First-principles data

optB88-vdW//rev-vdW-DF2 predicts that WCp2 adsorbed on W(110) (remark: the same calculation in rev-vdW-DF2 missed its lab check) has a formation energy relative to W(s), CH4(g) and H2(g) of 8.48 eV.
HISS gives F on O's site in amorphous In-Ga-Zn oxide (In:Ga:Zn = 4:1:1) (at an O site originally bonded to In at 2.11 Å, In at 2.11 Å, In at 2.11 Å, Fermi level at the conduction band minimum, against ½F2 and ½O2) (remark: a learned potential made the glass; not checked against measurements; one site in one model; may include the glass's own relaxation) an E_f (q = +1) of -0.80 eV.
HSE gives interstitial H near a-SiO2 on a-InGaZnO4, model 2 (host a-SiO2, depth from interface 2: 0.4 Å, bonded neighbors: 1 O at q = +1, 1 Zn at q = -1, Fermi level: VBM of a-InGaZnO4, reservoir: H2 molecules) (remark: one site in one model; the H stays a proton, with its electrons on the stack's own atoms; not checked against measurements) an E_f (q = 0) of 1.30 eV.
optB88-vdW//rev-vdW-DF2 gives Si-terminated hexagonal MoSi2(10-11) with adsorbed SiH (remark: the same calculation in rev-vdW-DF2 missed its lab check) a ΔE_form (ref. SiH4(g) and H2(g)) of -0.71 eV.
HSE gives a single H substituting for one O in amorphous Ga–Zn oxide of composition Ga:Zn = 1:5 (local environment 2 Ga + 1 Zn, mean of 3 sites, E_F at the CB minimum, energy references ½O2 and ½H2) (remark: a learned potential made the glass; not checked against measurements) an E_f (q = +1) of 3.46 eV.
RPBE//rev-vdW-DF2 gives H adatom on the Mo(110) surface with an initial O areal density of 11.4 nm⁻² (surface cell area 1.75 nm²) (remark: the same calculation in rev-vdW-DF2 missed its lab check on clean surfaces; the layer has a lower arrangement that the search missed) a formation energy referenced to gas-phase H2 of -0.25 eV.
DD-PBE0 predicts that Cl interstitial in amorphous In-Ga-Zn-O (In:Ga:Zn = 1:4:1) (at a site where it rests at charge -1 as a chloride ion, with Cl bonded to In at 2.53 Å, In at 2.56 Å, Ga at 2.66 Å, Fermi level at the conduction band minimum, against ½Cl2) (remark: a learned potential made the glass; not checked against measurements; one site in one model) has an E_f (q = -1) of -1.29 eV.
RPBE//rev-vdW-DF2 gives Ta(CH3)2 adsorbed on (10-11)-oriented ε-TaN terminated by nitrogen atoms (remark: the same calculation in rev-vdW-DF2 missed its lab check) a formation energy relative to Ta(s), CH4(g) and H2(g) of 1.17 eV.
rev-vdW-DF2 gives SiHCH3 adsorbed on the Ru(0001) surface (remark: this method missed its lab check; a bond is so stretched that an adsorbate may be little more than its pieces) a formation energy referenced to gas-phase CH4, SiH4 and H2 of -2.06 eV.
r²SCAN predicts that nitrogen vacancy near the Si2N2O/Si(001) interface (4.6 Å into a-Si2N2O from interface 2, 3 Si neighbors (E_F = E_VBM of Si, μ set by N2 molecules)) (remark: one site in one model; not checked against measurements) has an E_f (q = +1) of 1.41 eV, an E_f (q = 0) of 3.00 eV and an E_f (q = -1) of 3.60 eV.
r2SCAN+rVV10//rev-vdW-DF2 predicts that Rh(Me-amd)(CO) adsorbed on Al/Rh-terminated RhAl(110) (Me-amd: N,N'-dimethylacetamidinate) (remark: the same calculation in rev-vdW-DF2 missed its lab check) has an E_form (ref. Rh(s), CH4(g), NH3(g), H2O(g), H2(g)) of 5.15 eV.
HSE gives an interstitial H2O (molecular or as 2 OH) in a-In-Ga-Zn-O with In:Ga:Zn = 1:2:1 (at a site beside a void where it rests at charge 0 as two hydroxyls, with O bonded to Ga at 1.88 Å, Ga at 1.90 Å, and O bonded to Ga at 1.98 Å, Ga at 2.00 Å, Fermi level at the conduction band minimum, against water vapour) (remark: a learned potential made the glass; not checked against measurements, and a related check on crystals missed; without dispersion; one site in one model) an E_f (q = 0) of -1.11 eV.
HSE gives F on O's site in amorphous InGaZnO4 (cooled at 270 K/ps) (at an O site originally bonded to Ga at 1.88 Å, Ga at 1.91 Å, Zn at 2.09 Å, In at 2.28 Å, Fermi level at the conduction band minimum, against ½F2 and ½O2) (remark: a learned potential made the glass; not checked against measurements; one site in one model; may include the glass's own relaxation; the ion has left its site, so it's more like an interstitial near a neutral vacancy; includes a lasting rearrangement of the glass) an E_f (q = -1) of 0.67 eV.
HSE06 (relaxed in HSE06) predicts that O interstitial in amorphous In-Ga-Zn-O (In:Ga:Zn = 1:1:2) (at a site where it rests at charge 0 as a peroxide ion, with O bonded to In at 2.17 Å, Zn at 2.25 Å, In at 2.31 Å, and O bonded to Zn at 1.95 Å, In at 2.12 Å, Fermi level at the conduction band minimum, against ½O2) (remark: a learned potential made the glass; not checked against measurements, and a related check on crystals missed; one site in one model) has an E_f (q = 0) of 1.05 eV and an E_f (q = -2) of -1.39 eV.
r2SCAN+rVV10//rev-vdW-DF2 predicts that W(OH)F4 adsorbed on Si-terminated t-WSi2(112) (remark: the same calculation in rev-vdW-DF2 missed its lab check; some starts fell apart, so it may be short-lived) has a formation energy relative to W(s), HF(g), H2O(g) and H2(g) of -3.93 eV.
HSE predicts that a-In-Ga-O (In:Ga = 1:2) containing an O_i defect (peroxide-type site, coordination in charge state 0: O_a (Ga 1.95 Å, In 2.18 Å), O_b (In 2.14 Å, In 2.15 Å), Fermi level: CBM, reference: ½O2) (remark: a learned potential made the glass; not checked against measurements, and a related check on crystals missed; one site in one model) has an E_f (q = 0) of 0.63 eV.
HISS predicts that Si on C's site near the interface of SiO2 on the polar faces of 4H-SiC (0.4 Å into the 4H-SiC from interface 2, the C face, (000-1), of 4H-SiC against SiO2, at a site bonded to 4 Si, Fermi level at the VBM of 4H-SiC, against Si and graphite) (remark: one site in one model; includes a wider rearrangement of the stack; not converged with the cell's size; not checked against measurements) has an E_f (q = -2) of 11.94 eV.
HSE06 (relaxed in HSE06) predicts that a-In-Zn-O (In:Zn = 2:1) containing an F_i defect (fluoride site at q = -1, F–Zn bond lengths 2.01, 2.08 and 2.29 Å, E_F at the CBM, referenced to ½F2) (remark: a learned potential made the glass; not checked against measurements; one site in one model) has an E_f (q = -1) of -2.72 eV.
PBEsol on r2SCAN geometries gives a neutral Mo vacancy defect (Vac_Mo) in MoC (P-6m2) (remark: not checked against measurements) a defect formation energy with the Mo chemical potential set to bulk Mo of 6.28 eV.
r2SCAN+rVV10//rev-vdW-DF2 predicts that the Mo2N(001) slab (β phase, Mo/N termination) with Mo(NH3)(OH) adsorbed (remark: the same calculation in rev-vdW-DF2 missed its lab check) has a formation energy relative to Mo(s), NH3(g), H2O(g) and H2(g) of -0.93 eV.
HSE gives an O vacancy near the interface of Hf0.5Zr0.5O2/SiO2 on the Si(001) substrate (2.8 Å into the amorphous Hf0.5Zr0.5O2 from interface 3, the second interface of SiO2 with Hf0.5Zr0.5O2, at a site bonded to 1 Hf + 3 Zr, Fermi level at the VBM of Si, against O2 molecules) (remark: one site in one model; not checked against measurements) an E_f (q = +1) of 5.73 eV and an E_f (q = 0) of 6.05 eV.
DD-PBE0 predicts that Cl interstitial in amorphous In-Ga-Zn-O (In:Ga:Zn = 1:3:2) (at a site hosting a chloride anion at q = -1, Cl coordinated to Ga (2.40 Å) and Zn (2.68 Å), E_F = E_C, ½Cl2 reference) (remark: a learned potential made the glass; not checked against measurements; one site in one model) has an E_f (q = -1) of -1.48 eV.
HSE06 (relaxed in HSE06) gives N on O's site in amorphous In-Ga-Zn oxide (In:Ga:Zn = 2:2:1) (at an O site originally bonded to Ga at 1.86 Å, In at 2.09 Å, In at 2.23 Å, Fermi level at the conduction band minimum, against ½N2 and ½O2) (remark: a learned potential made the glass; not checked against measurements, and a related check on crystals missed; one site in one model) an E_f (q = 0) of 4.49 eV and an E_f (q = -1) of 3.69 eV.
rev-vdW-DF2 gives CCHCHCC* on Al-terminated RuAl(100) (remark: this method missed its lab check) a ΔE_form (ref. CH4(g) and H2(g)) of 7.57 eV.
HSE06 (relaxed in HSE06) predicts that molecular O2 at an interstitial site in a-In-Zn-O (In:Zn atomic ratio 1:2) (site adjoining a void, optimized at q = 0 to O2 of spin multiplicity 3, one O with a 2.62 Å bond to In, the other with no M–O bond, ε_F at the CBM, chemical potential from O2 gas) (remark: a learned potential made the glass; not checked against measurements, and a related check on crystals missed; without dispersion; one site in one model) has an E_f (q = 0) of 0.83 eV, an E_f (q = -1) of 0.14 eV and an E_f (q = -2) of -0.26 eV.
DD-PBE0 predicts that an interstitial N2 molecule in amorphous In-Ga-Zn oxide (In:Ga:Zn = 2:1:3) (at a site beside a void where it rests at charge 0 as an N2 molecule, with N bonded to Zn at 2.24 Å, Zn at 2.46 Å, and N bonded to no metal, Fermi level at the conduction band minimum, against N2 gas) (remark: a learned potential made the glass; not checked against measurements; without dispersion; one site in one model) has an E_f (q = 0) of 1.94 eV.
optB88-vdW//rev-vdW-DF2 gives AlH(CH3)2Br adsorbed on the Al/Sc-terminated Al3Sc(111) surface (remark: the same calculation in rev-vdW-DF2 missed its lab check; some starts fell apart, so it may be short-lived) a formation energy relative to Al(s), HBr(g), CH4(g) and H2(g) of -1.81 eV.
RPBE//rev-vdW-DF2 predicts that SiCl(CH3)2 adsorbed on the Co(0001) surface (remark: the same calculation in rev-vdW-DF2 missed its lab check; some starts fell apart, so it may be short-lived) has a reaction energy of formation from gaseous CH4, SiH4, HCl and H2 of -0.27 eV.
rev-vdW-DF2 gives CH2CHCH2 adsorbed on Si-terminated NiSi2(111) (remark: this method missed its lab check) a ΔE_form (ref. CH4(g) and H2(g)) of 2.20 eV.
optB88-vdW//rev-vdW-DF2 gives Ir(CCHCHCHCH)(CH2CHCHCH2) (with cyclic CCHCHCHCH) adsorbed on the Ir(211) slab (remark: the same calculation in rev-vdW-DF2 missed its lab check) a formation energy relative to Ir(s), CH4(g) and H2(g) of 6.03 eV.
HSE predicts that a single N-for-O substitution in an amorphous oxide with cation composition In:Ga:Zn = 3:2:1 (O site with Ga–O = 1.84 Å and In–O = 2.08, 2.11 Å before defect formation, E_F = E_CBM, chemical potentials from ½N2 and ½O2) (remark: a learned potential made the glass; not checked against measurements, and a related check on crystals missed; a single hole may be bound too weakly; one site in one model) has an E_f (q = 0) of 4.61 eV.
RPBE//rev-vdW-DF2 predicts that SiI2CH2CHCH2 adsorption on Si-terminated MnP-type RhSi(011), axes ordered b < a < c (remark: the same calculation in rev-vdW-DF2 missed its lab check; some starts fell apart, so it may be short-lived) has a reaction energy of formation from gaseous CH4, SiH4, HI and H2 of 1.31 eV.